We ran DFT-HSE06 on trigonal Rb3Cu2MnBr8 in P-3m1 and found that its sizes of the largest moments within atomic spheres (Mn) is 4.44 μB and its sizes of the largest moments within atomic spheres (Cu) is 0.20 μB.
We ran DFT-HSE06 on trigonal AgMgVCl6 in P-31c and found that its sizes of the largest moments within atomic spheres (V) is 1.76 μB.
When monoclinic LiFeWO4Cl in P21/m is calculated with DFT-HSE06, the sizes of the largest moments within atomic spheres (Fe) is 3.40 μB.
When norbergite-type Fe3BO6 is calculated with DFT-HSE06, the sizes of the largest moments within atomic spheres (Fe) is 3.93 μB and the sizes of the largest moments within atomic spheres (O) is 0.14 μB.
We ran DFT-HSE06 on monoclinic K2CoO2 in P21/c and found that its sizes of the largest moments within atomic spheres (Co) is 2.34 μB and its sizes of the largest moments within atomic spheres (O) is 0.19 μB.
When monoclinic Li4SnVO6 in C2 is calculated with DFT-HSE06, the sizes of the largest moments within atomic spheres (V) is 0.79 μB.
When triclinic UV3O10 in P-1 is calculated with DFT-HSE06, the sizes of the largest moments within atomic spheres (V) is 0.72 μB.
When Ag2PbF6 in P-1 is calculated with DFT-HSE06, the sizes of the largest moments within atomic spheres (Ag) is 0.57 μB.